Calculated properties

PtSnSe4 (space group C2/m) was studied in r2SCAN+rVV10, where its Pt 5d PDOS per atom integrated over occupied states equals 8.4, its centre of gravity of the occupied Pt 5d states with respect to the top of the valence band equals -4.17 eV, its Sn 5s PDOS per atom integrated over occupied states equals 1.3, its centre of gravity of the occupied Sn 5s states with respect to the top of the valence band equals -7.88 eV, its Sn 5p PDOS per atom integrated over occupied states equals 2.1 and its Se 4p PDOS per atom integrated over occupied states equals 4.4. Zr2Rh3Sn2 (space group R3m, no. 160) was studied in r2SCAN, where its Sn 5p PDOS per atom integrated over occupied states equals 2.9 and its barycentre of the filled part of the Sn 5p band referenced to the Fermi energy equals -3.59 eV. Within r2SCAN, EuBS3O12 (space group C2/c, no. 15) is found to have a S 3p PDOS per atom integrated over occupied states of 1.3, a centre of gravity of the occupied S 3p states with respect to the top of the valence band of -6.47 eV, an O 2p PDOS per atom integrated over occupied states of 4.8 and a centre of gravity of the occupied O 2p states with respect to the top of the valence band of -3.12 eV. BaRhPdSb2 (space group P4/nmm, no. 129) was studied in r2SCAN, where its Sb 5s PDOS per atom integrated over occupied states equals 1.7, its barycentre of the filled part of the Sb 5s band referenced to the Fermi energy equals -9.76 eV, its Sb 5p PDOS per atom integrated over occupied states equals 3.6 and its barycentre of the filled part of the Sb 5p band referenced to the Fermi energy equals -3.40 eV. NiRh (space group C2) was studied in r2SCAN, where its Ni 3d PDOS per atom integrated over occupied states equals 8.7, its barycentre of the filled part of the Ni 3d band referenced to the Fermi energy equals -2.17 eV, its Rh 4d PDOS per atom integrated over occupied states equals 8.3 and its barycentre of the filled part of the Rh 4d band referenced to the Fermi energy equals -3.07 eV. Within r2SCAN, La4Sc (space group R-3m, no. 166) is found to have a La 5d PDOS per atom integrated over occupied states of 2.4, a barycentre of the filled part of the La 5d band referenced to the Fermi energy of -0.97 eV, a La 4f PDOS per atom integrated over occupied states of 0.1, a barycentre of the filled part of the La 4f band referenced to the Fermi energy of -0.65 eV, a Sc 3d PDOS per atom integrated over occupied states of 1.6 and a barycentre of the filled part of the Sc 3d band referenced to the Fermi energy of -0.81 eV. Ca2Pd2P (space group Immm, no. 71) was studied in r2SCAN, where its Pd 4d PDOS per atom integrated over occupied states equals 9.5, its barycentre of the filled part of the Pd 4d band referenced to the Fermi energy equals -3.31 eV, its P 3p PDOS per atom integrated over occupied states equals 4.3 and its barycentre of the filled part of the P 3p band referenced to the Fermi energy equals -3.45 eV. Within r2SCAN, La2Co2Ni (space group C2/m, no. 12) is found to have a Co 3d PDOS per atom integrated over occupied states of 7.8 and a barycentre of the filled part of the Co 3d band referenced to the Fermi energy of -2.16 eV. Within r2SCAN+U+rVV10, K3AgCo2Cl8 (space group P-3m1) is found to have a K 3p PDOS per atom integrated over occupied states of 6.0, a centre of gravity of the occupied K 3p states with respect to the top of the valence band of -12.67 eV, an Ag 4d PDOS per atom integrated over occupied states of 9.9, a centre of gravity of the occupied Ag 4d states with respect to the top of the valence band of -1.87 eV, a Co 3d PDOS per atom integrated over occupied states of 7.2 and a centre of gravity of the occupied Co 3d states with respect to the top of the valence band of -3.24 eV. Within r2SCAN+rVV10, C6H18Cl2MnN18O4 (space group P3, no. 143) is found to have a N 2p PDOS per atom integrated over occupied states of 3.5, a centre of gravity of the occupied N 2p states with respect to the top of the valence band of -6.14 eV, a H 1s PDOS per atom integrated over occupied states of 0.5, a centre of gravity of the occupied H 1s states with respect to the top of the valence band of -8.38 eV, a Cl 3p PDOS per atom integrated over occupied states of 3.5 and a centre of gravity of the occupied Cl 3p states with respect to the top of the valence band of -3.58 eV. La6CuIn2 (space group P-62m, no. 189) was studied in r2SCAN, where its In 5s PDOS per atom integrated over occupied states equals 1.2, its barycentre of the filled part of the In 5s band referenced to the Fermi energy equals -5.21 eV, its In 5p PDOS per atom integrated over occupied states equals 2.1 and its barycentre of the filled part of the In 5p band referenced to the Fermi energy equals -1.24 eV. YPt2Al2 (space group P4/nmm, no. 129) was studied in r2SCAN, where its Y 4d PDOS per atom integrated over occupied states equals 1.9, its barycentre of the filled part of the Y 4d band referenced to the Fermi energy equals -2.65 eV, its Pt 5d PDOS per atom integrated over occupied states equals 9.0, its barycentre of the filled part of the Pt 5d band referenced to the Fermi energy equals -4.07 eV, its Al 3p PDOS per atom integrated over occupied states equals 2.2 and its barycentre of the filled part of the Al 3p band referenced to the Fermi energy equals -3.54 eV. Within r2SCAN, Nb3AsN (space group Cmcm, no. 63) is found to have a N 2p PDOS per atom integrated over occupied states of 4.0 and a barycentre of the filled part of the N 2p band referenced to the Fermi energy of -6.27 eV. C9H6Cl2N2S (space group P2_1/c, no. 14) was studied in r2SCAN+rVV10, where its C 2p PDOS per atom integrated over occupied states equals 2.7, its centre of gravity of the occupied C 2p states with respect to the top of the valence band equals -5.77 eV, its H 1s PDOS per atom integrated over occupied states equals 0.6, its centre of gravity of the occupied H 1s states with respect to the top of the valence band equals -7.08 eV, its N 2p PDOS per atom integrated over occupied states equals 3.7 and its centre of gravity of the occupied N 2p states with respect to the top of the valence band equals -5.37 eV. Within r2SCAN+rVV10, glycine silver nitrate (space group P2_1/c, no. 14) is found to have a N 2p PDOS per atom integrated over occupied states of 2.8, a centre of gravity of the occupied N 2p states with respect to the top of the valence band of -8.19 eV, a H 1s PDOS per atom integrated over occupied states of 0.5 and a centre of gravity of the occupied H 1s states with respect to the top of the valence band of -7.07 eV. MnAuZn2 (space group Fm-3m) was studied in r2SCAN, where its Mn 3d PDOS per atom integrated over occupied states equals 5.7, its barycentre of the filled part of the Mn 3d band referenced to the Fermi energy equals -3.56 eV, its Au 5d PDOS per atom integrated over occupied states equals 9.7, its barycentre of the filled part of the Au 5d band referenced to the Fermi energy equals -5.53 eV, its Zn 3d PDOS per atom integrated over occupied states equals 10 and its barycentre of the filled part of the Zn 3d band referenced to the Fermi energy equals -7.97 eV. Within r2SCAN+rVV10, C2H6TeSBr4 (space group P-1, no. 2) is found to have a S 3p PDOS per atom integrated over occupied states of 4.0, a Br 4p PDOS per atom integrated over occupied states of 5.3 and a centre of gravity of the occupied Br 4p states with respect to the top of the valence band of -1.76 eV. Within r2SCAN+rVV10, AgBi (space group P63/mmc) is found to have an Ag 4d PDOS per atom integrated over occupied states of 9.8, a barycentre of the filled part of the Ag 4d band referenced to the Fermi energy of -5.24 eV, a Bi 6s PDOS per atom integrated over occupied states of 1.9, a barycentre of the filled part of the Bi 6s band referenced to the Fermi energy of -11.11 eV, a Bi 6p PDOS per atom integrated over occupied states of 3.4 and a barycentre of the filled part of the Bi 6p band referenced to the Fermi energy of -2.90 eV. Within r2SCAN, Sr2Zn3Al (space group Fmmm, no. 69) is found to have a Zn 3d PDOS per atom integrated over occupied states of 10, a barycentre of the filled part of the Zn 3d band referenced to the Fermi energy of -7.31 eV, an Al 3p PDOS per atom integrated over occupied states of 3.5 and a barycentre of the filled part of the Al 3p band referenced to the Fermi energy of -1.54 eV. Within r2SCAN+rVV10, antimony selenide (space group P2_1/m, no. 11) is found to have a Sb 5s PDOS per atom integrated over occupied states of 1.9, a centre of gravity of the occupied Sb 5s states with respect to the top of the valence band of -8.81 eV, a Sb 5p PDOS per atom integrated over occupied states of 2.5, a Se 4p PDOS per atom integrated over occupied states of 4.4 and a centre of gravity of the occupied Se 4p states with respect to the top of the valence band of -2.91 eV. Within r2SCAN+rVV10, ZrVTe4 (space group C2/m) is found to have a Zr 4d PDOS per atom integrated over occupied states of 2.9, a V 3d PDOS per atom integrated over occupied states of 3.8, a barycentre of the filled part of the V 3d band referenced to the Fermi energy of -1.68 eV, a Te 5s PDOS per atom integrated over occupied states of 1.8, a barycentre of the filled part of the Te 5s band referenced to the Fermi energy of -10.97 eV and a Te 5p PDOS per atom integrated over occupied states of 4.3. BiCuSCl2 (space group Cmcm) was studied in r2SCAN, where its Bi 6s PDOS per atom integrated over occupied states equals 1.9, its centre of gravity of the occupied Bi 6s states with respect to the top of the valence band equals -11.06 eV, its Bi 6p PDOS per atom integrated over occupied states equals 2.0, its Cu 3d PDOS per atom integrated over occupied states equals 9.8, its centre of gravity of the occupied Cu 3d states with respect to the top of the valence band equals -1.22 eV and its S 3p PDOS per atom integrated over occupied states equals 4.7. Within r2SCAN+rVV10, NaTl3In2Cl6 (space group C2/m) is found to have a Tl 6s PDOS per atom integrated over occupied states of 1.9, a centre of gravity of the occupied Tl 6s states with respect to the top of the valence band of -4.26 eV, a Tl 6p PDOS per atom integrated over occupied states of 0.8, an In 5s PDOS per atom integrated over occupied states of 1.8, a centre of gravity of the occupied In 5s states with respect to the top of the valence band of -2.38 eV and an In 5p PDOS per atom integrated over occupied states of 0.9. Within r2SCAN, Cu3SbSe4 (space group P-43m, no. 215) is found to have a Cu 3d PDOS per atom integrated over occupied states of 9.7, a barycentre of the filled part of the Cu 3d band referenced to the Fermi energy of -2.26 eV, a Sb 5s PDOS per atom integrated over occupied states of 1.7, a barycentre of the filled part of the Sb 5s band referenced to the Fermi energy of -10.16 eV, a Sb 5p PDOS per atom integrated over occupied states of 2.6 and a Se 4p PDOS per atom integrated over occupied states of 4.7. Ba3ScTi2O9 (space group P-3m1, no. 164) was studied in r2SCAN, where its Ba 5p PDOS per atom integrated over occupied states equals 5.9, its barycentre of the filled part of the Ba 5p band referenced to the Fermi energy equals -10.14 eV, its Sc 3d PDOS per atom integrated over occupied states equals 1.2, its barycentre of the filled part of the Sc 3d band referenced to the Fermi energy equals -2.46 eV, its Ti 3d PDOS per atom integrated over occupied states equals 2.0 and its barycentre of the filled part of the Ti 3d band referenced to the Fermi energy equals -2.79 eV. Within r2SCAN+rVV10, Rb3Ce2PuS6 (space group C2/m, no. 12) is found to have a Rb 4p PDOS per atom integrated over occupied states of 6.0, a centre of gravity of the occupied Rb 4p states with respect to the top of the valence band of -11.88 eV, a Ce 5d PDOS per atom integrated over occupied states of 1.7, a Ce 4f PDOS per atom integrated over occupied states of 1.2, a centre of gravity of the occupied Ce 4f states with respect to the top of the valence band of -0.32 eV and a Pu 6d PDOS per atom integrated over occupied states of 2.0. Within r2SCAN+rVV10, Sr2CaLaTe4 (space group P2/m, no. 10) is found to have a La 5d PDOS per atom integrated over occupied states of 2.2, a La 4f PDOS per atom integrated over occupied states of 0.2, a barycentre of the filled part of the La 4f band referenced to the Fermi energy of -2.84 eV, a Te 5s PDOS per atom integrated over occupied states of 1.8, a barycentre of the filled part of the Te 5s band referenced to the Fermi energy of -12.16 eV and a Te 5p PDOS per atom integrated over occupied states of 5.1. Y3Au4Ga4 (space group Immm, no. 71) was studied in r2SCAN, where its Y 4d PDOS per atom integrated over occupied states equals 2.0, its barycentre of the filled part of the Y 4d band referenced to the Fermi energy equals -2.70 eV, its Au 5d PDOS per atom integrated over occupied states equals 9.5, its barycentre of the filled part of the Au 5d band referenced to the Fermi energy equals -5.29 eV, its Ga 4s PDOS per atom integrated over occupied states equals 1.2 and its barycentre of the filled part of the Ga 4s band referenced to the Fermi energy equals -6.65 eV. TiPdAu4 (space group P2_1/m, no. 11) was studied in r2SCAN, where its Ti 3d PDOS per atom integrated over occupied states equals 2.8, its barycentre of the filled part of the Ti 3d band referenced to the Fermi energy equals -2.30 eV, its Pd 4d PDOS per atom integrated over occupied states equals 9.4, its barycentre of the filled part of the Pd 4d band referenced to the Fermi energy equals -2.85 eV, its Au 5d PDOS per atom integrated over occupied states equals 9.7 and its barycentre of the filled part of the Au 5d band referenced to the Fermi energy equals -4.86 eV. Within r2SCAN+U, In2NpBr6 (space group P2_1/c, no. 14) is found to have a Br 4p PDOS per atom integrated over occupied states of 5.3 and a centre of gravity of the occupied Br 4p states with respect to the top of the valence band of -2.08 eV. Within r2SCAN, Pd7SnAs2Te2 (space group I4/mmm, no. 139) is found to have a Te 5p PDOS per atom integrated over occupied states of 4.1 and a barycentre of the filled part of the Te 5p band referenced to the Fermi energy of -3.42 eV. Within r2SCAN, Sr2AlRuO6 (space group Fm-3m, no. 225) is found to have an Al 3p PDOS per atom integrated over occupied states of 0.6, a centre of gravity of the occupied Al 3p states with respect to the top of the valence band of -5.12 eV, a Ru 4d PDOS per atom integrated over occupied states of 5.6, a centre of gravity of the occupied Ru 4d states with respect to the top of the valence band of -4.65 eV, an O 2p PDOS per atom integrated over occupied states of 5.1 and a centre of gravity of the occupied O 2p states with respect to the top of the valence band of -3.19 eV.